{"formula": "wurtzite AlN", "case": "Sc at the Al position paired with a missing Al atom, charge -1, spin 1, about Cs symmetry, nucleus: N with 3 Al at 1.87 to 1.89 Å, with the most spin, mean of 2 alike", "xc": "PBEsol on HSE06 geometries", "¹⁴N Fermi contact hyperfine constant [MHz]": 10.5, "¹⁴N anisotropic hyperfine constant b (A∥ = a + 2b) [MHz]": 14.8, "¹⁴N nuclear quadrupole coupling constant [MHz]": 4.19, "local spin population from Voronoi analysis [electrons]": 0.661}
{"formula": "Cr(CO)4⁻ + H2O dissociation channel of gas-phase Cr(CO)4(OH2)⁻", "xc": "ωB97M-V//ωB97X-D3(BJ)", "remark": "not checked against measurements", "D(0 K) [eV]": 0.46}
{"formula": "CH3-functionalized a-SiO2 with 4.1 Si-CH3 sites per nm²", "case": "Cl atom (bonded to Ta; Cl-Ta 2.31 Å; one of 4 alike) of intact adsorbed TaCl5, adsorbed at a surface density of 0.69 × 10¹⁴ per cm²", "xc": "r²SCAN ΔSCF on r²SCAN+rVV10 geometries", "remark": "not checked against measurements; one small patch, and a learned potential made the glass", "Cl 2p3/2 core-level shift vs. the mean of the 5 Cl atoms bonded to Ta in gas-phase TaCl5 [eV]": -1.83, "Cl 2p3/2 CLS, initial-state component, relative to Cl bonded to Ta in TaCl5(g), 5-atom mean [eV]": -1.05, "final-state component of the Cl 2p3/2 core-level shift (CLS) vs. Cl bonded to Ta in gas-phase TaCl5, mean of 5 such atoms [eV]": -0.78}
{"formula": "MgZnO2 (Pmc21) with Al on 12.5% of the Zn sites (2.6×10²¹ cm⁻³)", "case": "ordered alloy, periodic array of neutral dopants, at the undoped r2SCAN lattice, no spin-orbit coupling", "xc": "LAK on r²SCAN geometries", "remark": "not checked against measurements", "folding-corrected band slope dE/dk at the Fermi surface relative to the undoped band's": 0.99, "unfolded-band spectral weight at kF [%]": 97, "Al band character at EF [%]": 1.6, "band weight on replaced host atom (undoped, at FS) [%]": 4.0}
{"formula": "pristine Ag(111)", "case": "band of the antisymmetric N-C stretch of CH3 bonded to N (mixed with the rock of CH3 bonded to N; one mode per cell) at the reacting site after the step SiMe3(NMe2) → SiMe3* + NMe2*, computational cell 1.2 nm² in area", "xc": "rev-vdW-DF2", "remark": "such values missed their lab check in r2SCAN+rVV10; the product may have lower forms", "vibrational frequency in the harmonic approximation [1/cm]": 1120}
{"formula": "P21/c monoclinic phase of ZrO2 with Sn dopants occupying 6.25% of cation sites", "case": "in-plane lattice fixed to the polar phase's (111) plane at -2% biaxial strain, most stable orientation of this phase, one Zr30Sn2O64 special quasirandom structure", "xc": "GGA-PBEsol", "remark": "not checked against measurements; the monoclinic phase is strongly distorted", "total energy difference with respect to the Pca2_1 ferroelectric film [meV per formula unit]": -9.2}
{"formula": "hydroxyl-terminated wurtzite ZnO(0001) with bridging OH at a surface density of 5.6 nm⁻²", "case": "surface Zn atom (bonded to 4 O; 1.3 Å below the adsorbate-free surface's top heavy atom; one of 3 alike) beside reacted HCOOH (split into OH (on Zn) and CHO (on O and Zn)), adsorbed at a surface density of 0.92 × 10¹⁴ per cm²", "xc": "r²SCAN ΔSCF on r²SCAN+rVV10 geometries", "remark": "the slab has an unscreened polarization field; the slab's own field lowers the top's lines by roughly 0.2 eV against the substrate's; its calibration, in a metal, may not carry over; other products may be lower", "Zn 2p3/2 BE (vs. E_vac of the adsorbate-free surface, one-point calibration to experiment) [eV]": 1024.52}
{"formula": "bare RuAl(110)", "case": "ordered monolayer of the phosphonic acid C11H25O4P (R-PO(OH)2 → RPO3H* + ½ H2, R = 11-hydroxyundecyl), 3.99 molecules per nm², 1 per cell", "xc": "BEEF-vdW on rev-vdW-DF2 geometries", "remark": "not checked against measurements; r2SCAN+rVV10's magnetism here may be an artefact", "per-molecule reaction energy ΔEr (from the uncoated surface and gaseous reactant, ΔEr < 0 favorable) [eV]": -2.18, "substrate workfunction (WF) before SAM deposition [eV]": 4.90}
{"formula": "the reaction Si2H6* → SiH3SiH2* + H* on Si-terminated IrSi(011) (axes b < a < c) precovered with 5.1 F per nm²", "case": "1.57 nm² cell", "xc": "harmonic transition-state theory on r²SCAN+rVV10//rev-vdW-DF2", "remark": "the same calculation in rev-vdW-DF2 missed its lab check on clean surfaces' barriers; any barrier to entering the layer is left out", "log₁₀ of the reaction probability per gas-surface collision at 300 °C, without blocking by the layer": 0.0}
{"formula": "TEGa/Pd(111), bare surface", "case": "0.95 intact molecules per nm²", "xc": "r²SCAN+rVV10", "remark": "at best metastable, as a reacted form is lower in r2SCAN+rVV10", "surface distortion energy [eV]": 0.01, "molecular deformation energy on adsorption [eV]": 0.25, "interaction energy between the distorted adsorbate and distorted surface [eV]": -1.94, "nonlocal correlation contribution to the adsorption energy (dispersion) [eV]": -0.82}
{"formula": "amorphous HfO2 film on amorphous InGaZnO4", "case": "O vacancy (charge +2; 3.7 Å into the amorphous HfO2 from the interface; nearest its centre are O at 1.3 Å, Hf at 2.0 Å and O at 2.1 Å) in a stack", "xc": "PBEsol on HSE06 geometries", "remark": "atoms' shifts narrowly missed their lab check; one small model of the interface; includes a wider rearrangement of the stack", "initial-state ΔBE(O 1s) due to the defect (single atom, higher ΔBE of 2 site types 2.4 Å from defect center) [eV]": 0.55, "defect-induced initial-state Hf 4f core-level shift for one atom 2.4 Å from the defect center [eV]": -0.08, "defect-induced initial-state Hf 4f core-level shift for one atom 2.5 Å from the defect center [eV]": 0.21, "defect-induced initial-state O 1s core-level shift for one atom 2.8 Å from the defect center [eV]": 0.37, "defect-induced initial-state O 1s core-level shift for one atom 3.0 Å from the defect center [eV]": 0.07, "defect-induced ΔEB(O 1s) (initial state, averaged over 2 atoms 3.2 Å from the defect center) [eV]": 0.18}
{"formula": "the aqueous cleavage of the Si-Si bond of SiF3-SiH(SiH3)2 (a cluster model of silicon) by HF2⁻", "case": "3 further explicit waters, etchant at 1 mol/L, associative path", "xc": "LC-ωPBE-D3(BJ)/SMD//B3LYP-D4", "remark": "this method missed its lab check", "free energy of the pre-reaction complex with respect to the isolated reactants at 25 °C [kJ mol⁻¹]": 30.0, "free-energy difference at 25 °C (first intermediate, an adduct, minus separated reactants) [kJ mol⁻¹]": -19.7, "G_rel of the second TS (H transfer and Si–F bond formation, 25 °C, zero at the isolated reactants) [kJ mol⁻¹]": 13.4, "G_rel of intermediate 2 (adduct, 25 °C, reference: reactants at infinite separation) [kJ mol⁻¹]": -2.0, "Gibbs energy of the third transition state relative to the separated reactants (Si-Si breaks and 2 H transfers, 25 °C) [kJ/mol]": 48.4, "relative Gibbs energy of the post-reaction complex (25 °C, separated reactants as zero) [kJ mol⁻¹]": -124.8}